First-principles data

When SiCl4 adsorbed on fluorinated β-Ga2O3(010), with 2.9 terminal F and 8.7 bridging F per nm² (coverage 0.73 per nm², intact) is calculated with RPA@PBEsol//r2SCAN+rVV10 (remark: not checked against measurements; the surface is metastable, as it has a lower form; at best metastable, as a reacted form is lower in r2SCAN+rVV10), the ΔE_ads (negative means binding) is -0.40 eV. When CHF3 on a Ge(100)-(2×1) slab whose dimer atoms each carry one H (non-dissociative adsorption, θ = 0.78 nm⁻²) is calculated with rev-vdW-DF2//r2SCAN+rVV10 (remark: not checked against measurements), the ΔE_ads (negative means binding) is -0.16 eV. We ran r2SCAN+rVV10//rev-vdW-DF2 on SiCl3OCH(CH3)2* on Si-terminated TiSi2(021) (C49 phase, cell with a < c < b) (remark: the same calculation in rev-vdW-DF2 missed its lab check) and found that its binding energy to the surface (negative if bound) is -0.55 eV and its ΔE_form against gas-phase CH4, H2O, SiH4, HCl and H2 is -1.77 eV. When SiH4 adsorbed on amorphous SiO2 with 4.1 Si-CH3 per nm² (coverage 0.69 per nm², intact) is calculated with RPA@PBEsol//r2SCAN+rVV10 (remark: not checked against measurements; one small patch, and a learned potential made the glass), the ΔE_ads (negative means binding) is -0.20 eV. We ran r2SCAN+rVV10 in VASP on atomic Cl adsorbed on AlN(0001), with OH on three in four of the top Al atoms and H2O on the rest (coverage 1.00 per nm²) (remark: not checked against measurements; the slab has an unscreened polarization field; the surface is metastable, as it has a lower form; a bond of the surface opens) and found that its ΔE_ads (negative means binding) is -0.82 eV and its adsorption energy per half Cl2 molecule consumed, free Cl2 as reference is 0.47 eV. We ran RPBE//rev-vdW-DF2 on Si3H8* on Si-terminated Mo3Si(110) (remark: the same calculation in rev-vdW-DF2 missed its lab check) and found that its binding energy to the surface (negative if bound) is -0.95 eV and its formation energy (reference species: SiH4(g), H2(g)) is -0.75 eV. When HCl on an amorphous Si2N2O substrate functionalized with NH2 (1.7/nm²), OH (3.4/nm²) and NH (3.4/nm²) (non-dissociative adsorption, θ = 0.85 nm⁻²) is calculated with RPBE-D3//r2SCAN+rVV10 (remark: not checked against measurements; one small patch, and a learned potential made the glass; the surface is metastable, as it has a lower form; at best metastable, as a reacted form is lower in r2SCAN+rVV10), the ΔE_ads (negative means binding) is -0.50 eV. When iPrOH adsorbed on bare rutile SnO2(110) (non-dissociative adsorption, θ = 0.78 nm⁻²) is calculated with ωB97M-V//r2SCAN+rVV10 (remark: depends on the slab's thickness), the ΔE_ads (negative means binding) is -2.14 eV. When SiMe2(NMe2)2 adsorbed on amorphous InGaZnO4 with 6.9 OH per nm² (non-dissociative adsorption, θ = 0.86 nm⁻²) is calculated with ωB97M-V//r2SCAN+rVV10 (remark: not checked against measurements; one small patch, and a learned potential made the glass; the surface is metastable, as it has a lower form; a bond of the surface opens), the ΔE_ads (negative means binding) is -1.25 eV. We ran r2SCAN+rVV10//rev-vdW-DF2 on adsorbed C2H2 on silicon-terminated MoSi2(10-11) (hexagonal polymorph) (remark: the same calculation in rev-vdW-DF2 missed its lab check) and found that its binding energy to the surface (negative if bound) is -2.99 eV and its formation energy (reference species: CH4(g), H2(g)) is 1.92 eV. We ran HSE06-D3//r2SCAN+rVV10 on 3-hexyne adsorbed on hydroxylated monoclinic HfO2(-111), with 2.3 terminal OH and 2.3 bridging OH per nm² (non-dissociative adsorption, θ = 0.76 nm⁻²) (remark: not checked against measurements) and found that its ΔE_ads (negative means binding) is -1.02 eV. When PF3 adsorbed on CoSi(100) exposing both Co and Si atoms is calculated with optB88-vdW//rev-vdW-DF2 (remark: the same calculation in rev-vdW-DF2 missed its lab check), the binding energy to the surface (negative if bound) is -1.84 eV and the formation energy taking HF(g), PH3(g) and H2(g) as reference states is -3.38 eV. We ran RPBE-D3//r2SCAN+rVV10 on SiHMe3 adsorbed on 4H-SiC(0001), with one OH on each top Si atom (coverage 1.02 per nm², intact) (remark: not checked against measurements; an idealized termination) and found that its ΔE_ads (negative means binding) is -0.36 eV. We ran ωB97M-V//r2SCAN+rVV10 on CF2 on a Si(100)-(2×1) slab whose dimer atoms each carry one H (non-dissociative adsorption, θ = 0.85 nm⁻²) (remark: not checked against measurements; at best metastable, as a reacted form is lower in r2SCAN+rVV10) and found that its ΔE_ads (negative means binding) is -0.22 eV. We ran RPBE//rev-vdW-DF2 on HCl adsorbed on Rh(111) with an Cl precoverage of 7.0 nm⁻² (lateral cell area: 1.01 nm²) (remark: the same calculation in rev-vdW-DF2 missed its lab check on clean surfaces) and found that its binding energy to the surface (negative if bound) is 0.06 eV. We ran rev-vdW-DF2 on H2O on pristine WC(0001) with an outermost W layer (non-dissociative adsorption, θ = 1.14 nm⁻²) (remark: the same calculation in r2SCAN+rVV10 missed its lab check) and found that its ΔE_ads (negative means binding) is -0.75 eV.